Calculated properties

- orthorhombic NaBF$_{4}$, (100) face, 10.2 Å thick: GGA-PBEsol electron affinity 1.60 eV
- BaSr4Zn [P4/mmm], (110) surface, 8.5 Å film: GGA-PBEsol surface energy 0.41 J/m2